First-principles data

| crystal | case | method | remark | result |
|---|---|---|---|---|
| bare Co(0001) | ordered monolayer of the carboxylic acid C7H6O2 (R-COOH → RCOO* + ½ H2, R = phenyl) | rev-vdW-DF2 | this kind of calculation missed its lab check | surface density that minimises the energy per adsorbed molecule (3.17, 3.81 and 4.76 compared) 4.76 molecules/nm² |
| bare (111)-oriented silver surface | ordered monolayer of the thiol C2H6S (R-SH → RS* + ½ H2, R = ethyl) | r2SCAN+rVV10 on rev-vdW-DF2 geometries | this kind of calculation missed its lab check; without the metal adatoms that real thiolates bind | surface density that minimises the energy per adsorbed molecule (3.97, 4.63 and 5.56 compared) 4.63 molecules/nm² |
| bare Ta(110) | ordered monolayer of the thiol C10H5F17S (R-SH → RS* + ½ H2, R = 1H,1H,2H,2H-perfluorodecyl) | rev-vdW-DF2 | this kind of calculation missed its lab check | surface density that minimises the energy per adsorbed molecule (2.61, 3.26 and 3.72 compared) 3.26 molecules/nm² |
| bare monoclinic HfO2(-111) | ordered monolayer of the phosphonic acid C10H6F17O3P (R-PO(OH)2 → RPO3H* + H*, R = 1H,1H,2H,2H-perfluorodecyl, H* on a surface anion) | BEEF-vdW on rev-vdW-DF2 geometries | this kind of calculation missed its lab check; at one density or more, protons moved, so the layer isn't quite the equation's product | packing density with the lower energy per molecule (2.29 vs. 3.44) 2.29 molecules/nm² |
| bare (111)-oriented copper surface | ordered monolayer of the thiol C12H10S (R-SH → RS* + ½ H2, R = biphenyl-4-yl) | rev-vdW-DF2 | this kind of calculation missed its lab check; without the metal adatoms that real thiolates bind | surface density that minimises the energy per adsorbed molecule (3.64, 4.55 and 5.21 compared) 3.64 molecules/nm² |
| clean (100) facet of TiN | ordered monolayer of the thiol C10H5F17S (R-SH → RS* + ½ H2, R = 1H,1H,2H,2H-perfluorodecyl) | r2SCAN+rVV10 on rev-vdW-DF2 geometries | this kind of calculation missed its lab check | surface density that minimises the energy per adsorbed molecule (2.8, 3.2 and 3.74 compared) 3.20 molecules/nm² |
| WO₃(001) (monoclinic, clean surface) | ordered monolayer of the phosphonic acid C11H25O4P (R-PO(OH)2 → RPO3H* + H*, R = 11-hydroxyundecyl, H* on a surface anion) | optB88-vdW on rev-vdW-DF2 geometries | this kind of calculation missed its lab check; at one density or more, protons moved, so the layer isn't quite the equation's product | packing density with the lower energy per molecule (1.84 vs. 3.69) 3.69 molecules/nm² |
| bare (0001)-oriented ruthenium surface | ordered monolayer of the thiol C7H8S (R-SH → RS* + ½ H2, R = benzyl) | r2SCAN+rVV10 on rev-vdW-DF2 geometries | this kind of calculation missed its lab check | surface density that minimises the energy per adsorbed molecule (3.17, 3.97 and 4.54 compared) 3.17 molecules/nm² |
| bare (110)-oriented tungsten surface | ordered monolayer of the phosphonic acid C6H6F9O3P (R-PO(OH)2 → RPO3H* + ½ H2, R = 1H,1H,2H,2H-perfluorohexyl) | BEEF-vdW on rev-vdW-DF2 geometries | this kind of calculation missed its lab check | surface density that minimises the energy per adsorbed molecule (2.36, 2.83 and 3.54 compared) 3.54 molecules/nm² |
| H-terminated Si(111) (one H per surface Si atom) | ordered monolayer of the alkene C4H8 (Si-H* + R-CH=CH2 → Si-CH2CH2R*, R = ethyl) | rev-vdW-DF2 | this kind of calculation missed its lab check | surface density that minimises the energy per adsorbed molecule (3.13, 3.91 and 5.21 compared) 3.91 molecules/nm² |
| bare (111)-oriented gold surface | ordered monolayer of the phosphonic acid C8H19O3P (R-PO(OH)2 → RPO3H* + ½ H2, R = octyl) | rev-vdW-DF2 | this kind of calculation missed its lab check; without the herringbone reconstruction | surface density that minimises the energy per adsorbed molecule (3.43, 3.92 and 4.58 compared) 4.58 molecules/nm² |
| bare (110)-oriented molybdenum surface | ordered monolayer of the carboxylic acid C5H10O2 (R-COOH → RCOO* + ½ H2, R = butyl) | r2SCAN+rVV10 on rev-vdW-DF2 geometries | this kind of calculation missed its lab check; at one density or more, a carboxylate has bent over, and binds through its carbon too | surface density that minimises the energy per adsorbed molecule (3.58, 4.09 and 4.77 compared) 3.58 molecules/nm² |
| clean (111) facet of Cu₂O | ordered monolayer of the thiol C12H26S (R-SH → RS* + H*, R = dodecyl, H* on a surface anion) | r2SCAN+rVV10 on rev-vdW-DF2 geometries | this kind of calculation missed its lab check; a non-stoichiometric surface may be more stable; at one density or more, the molecules pull a cation off the surface, and may etch it; at one density or more, includes a rearrangement of the surface | packing density with the lower energy per molecule (3.23 vs. 4.84) 3.23 molecules/nm² |
| bare (101) surface of anatase TiO₂ | ordered monolayer of the sulfonic acid C12H26O3S (R-SO3H → RSO3* + H*, R = dodecyl, H* on a surface anion) | rev-vdW-DF2 | this kind of calculation missed its lab check | surface density that minimises the energy per adsorbed molecule (2.58, 3.45 and 5.17 compared) 2.58 molecules/nm² |
| ZrO₂(1̄11) (monoclinic, clean surface) | ordered monolayer of the phosphonic acid C6H7O3P (R-PO(OH)2 → RPO3H* + H*, R = phenyl, H* on a surface anion) | r2SCAN+rVV10 on rev-vdW-DF2 geometries | this kind of calculation missed its lab check; at one density or more, protons moved, so the layer isn't quite the equation's product | packing density with the lower energy per molecule (2.25 vs. 4.51) 2.25 molecules/nm² |
| clean α-Al₂O₃(0001) surface | ordered monolayer of the phosphonic acid C11H23O3P (R-PO(OH)2 → RPO3H* + H*, R = undec-10-enyl, H* on a surface anion) | rev-vdW-DF2 | this kind of calculation missed its lab check; at one density or more, protons moved, so the layer isn't quite the equation's product; at one density or more, includes a rearrangement of the surface | surface density that minimises the energy per adsorbed molecule (2.56, 3.41 and 5.11 compared) 2.56 molecules/nm² |